Within rev-vdW-DF2, Al(N(CH3)2)Cl adsorbed on Al-terminated γ-TiAl(110) is found to have a minimum adsorbate–surface Al–Ti distance of 2.62 Å, a nearest-neighbour distance from adsorbate Al to surface Al of 2.74 Å, a minimum adsorbate–surface N–Al distance of 2.02 Å, an Al-N bond length of the adsorbed species of 1.97 Å, a C-N bond length of the adsorbed species of 1.48 Å and an Al-Cl bond length of the adsorbed species of 2.17 Å.
AlMe2Cl adsorbed on bare TiN(111), ending in Ti (coverage 1.08 per nm², intact) was studied in r2SCAN+rVV10 (remark: the slab's magnetism is unchecked; the slab's magnetism is probably much exaggerated; at best metastable, as a reacted form is lower in r2SCAN+rVV10), where its shortest Al-Ti bond length between adsorbate and surface equals 2.65 Å, its shortest C-Ti bond length between adsorbate and surface equals 2.38 Å, its shortest H-Ti bond length between adsorbate and surface equals 2.01 Å, its largest change in Al-C bond length on adsorption equals 0.173 Å and its largest change in C-H bond length on adsorption equals 0.149 Å.